DFT results

Calculations on a neutral C vacancy (site 4 of 4) in Zr3Hf4C7 (R-3m, #166) (42-atom simulation cell, with respect to the elemental phases) with MS-B86bl (remark: doubtful: it includes the strain energy of another functional's geometry) yield a defect formation enthalpy ΔH_f of 0.9 eV. With PBEsol, we obtain for a neutral Bi vacancy in Bi2CdK4 (R-3m, #166) (28-atom simulation cell, with respect to the elemental phases) a defect formation enthalpy ΔH_f of 1.6 eV. With PBEsol, we obtain for a neutral Ag vacancy (site 3 of 3) in Al3ZnAg4Ca2 (P-4m2, #115) (30-atom simulation cell, with respect to the elemental phases) a defect formation enthalpy ΔH_f of 1.0 eV. With LDA, we obtain for a neutral Ge vacancy (site 5 of 15) in SnGe15 (R3m, #160) (in the tin-rich limit, using a cell of 48 atoms) (remark: doubtful: it includes the strain energy of another functional's geometry) a defect formation enthalpy ΔH_f of 2.7 eV.